Simulation summary

crystal, space group, system, functional, remark, result, experiment
AlIn4N3Sb2, Cm, -, PET-OMat-S (machine-learned potential), doubtful: it relaxed to a cell whose proportions differ from the given one's by over 8%; without LO-TO splitting, ω_max(Γ) 661 1/cm, -
TiSi2-type Al2Ru, -, -2% uniaxial strain along [100], r²SCAN, -, strain energy per atom 6.108 meV/atom; applied uniaxial stress (σ > 0 for tension) -7.103 GPa, -
CaF2, Fm-3m, -, HSEsol, -, theoretical lowest direct bandgap 9.648 eV, "smallest direct gap = 11.7 eV (fluorite, single crystal, Γ15-Γ1 interband transition, above exciton peak, reflection spectra)"
Bi3AsSe3Te3, -, two-dimensional crystal, LDA, doubtful, conduction band minimum below the vacuum level 5.09 eV, -
SnSi5Ge6, P3m1, -3% biaxial strain in the (0001) plane, PET-OMat-S (machine-learned potential), -, strain energy per atom 21.37 meV/atom; mean in-plane stress σ_∥ (positive = tensile) -5.096 GPa, -
TiSi3C4, R3m, -, RPBE, -, V/N 11.4 A^3/atom, -
α-Si3N4, P31c, "+2.4% biaxial strain in the (11-20) plane, other dimensions held", GGA-PBE, -, conduction-band effective mass 0.39 mₑ, "Si3N4 (amorphous): electron mass = 0.5 m_e (film, approximate value)"
Cr2OSe, P-4m2, spins alternating (100) planes, GGA-PBE, -, average DOS within approximately ±0.4 eV of the Fermi level 0.373 states/eV per atom; maximum site-projected spin moment 3.211 μ_B, -
CaCoO2, P4/mmm, -2% uniaxial strain along [100], PW91, -, magnetic moment per atom 0.44 μ_B/atom, -
CsO, F-43m, at 1 GPa, GGA-PBE, -, average DOS within approximately ±0.2 eV of the Fermi level 3.295 states/eV per atom; average v_F 0.904 10⁵ m/s; enthalpy relative to the Immm phase 685.3 meV/atom, -
lithium tantalate, C2/c, -, LDA, -, theoretical band gap E_g 4.09 eV, LiTaO3 (R3c): band gap = 4.7 eV
Cd5ZnTe6, P3m1, +2.25% biaxial strain in the (11-20) plane, PET-OMAD-S (machine-learned potential), -, V/N 34.0 A^3/atom, -